With GGA-PBEsol, we obtain for FeAsS(010) surface (P2_1/c) (14.0 Å thick) (remark: doubtful) a mean distance to the nearest neighbour of 2.196 Å, a distance between the film's outermost nuclei of 12.72 Å and a shortest distance between two atoms of 2.070 Å.
With GGA-PBEsol, we obtain for B19 TiPt(100) surface (Pmma) (11.4 Å thick) a mean distance to the nearest neighbour of 2.647 Å, a distance between the film's outermost nuclei of 9.272 Å and a shortest distance between two atoms of 2.596 Å.
With PET-OMat-S (machine-learned potential), we obtain for covellite CuS(0001) surface (P6_3/mmc) (22.0 Å thick) a surface energy of 0.59 J/m².
Calculations on Sb2InP3(11-20) surface (P-6m2) (9.2 Å thick) with PET-MAD-S 1.6 (machine-learned potential) yield a surface energy of 0.17 J/m².
Calculations on the (100) surface of LiGaSSe (Pmn21) (3.9 Å film) with PET-OMat-S (machine-learned potential) yield a surface energy of 0.19 J/m².
Calculations on MgIn2N2(11-20) surface (R-3m) (5.0 Å thick) with SevenNet-l3i5 (machine-learned potential) yield a surface energy of 1.05 J/m².
Calculations on MgZnF4 (I41md) with r²SCAN yield a mean electron mass of 0.51 electron masses.
With r²SCAN, we obtain for scheelite-type ZrGeO4(001) surface (7.9 Å thick) an ionization potential of 7.83 eV.
With LDA, we obtain for a free-standing 2D crystal of 3R-MoSe2 (R3m) (4L) a hole mass (harmonic mean over directions) of 0.882 m_e.
Calculations on Al2CS (R3m) with r2SCAN+D3(BJ) (remark: doubtful: it includes the strain energy of another functional's geometry) yield an energy of formation of -0.63 eV per atom.
With r²SCAN, we obtain for neutral In on the Ga site in ordered In0.25Ga0.25Al0.5N (I-4) (40-atom supercell, referenced to the pure elements) a defect formation energy of 1.21 eV.
Calculations on the (110) surface of zinc-blende GaSb (F-43m) (4.3 Å film) with GGA-PBE (remark: doubtful: it includes the strain energy of another functional's geometry) yield a surface energy of 0.38 J/m².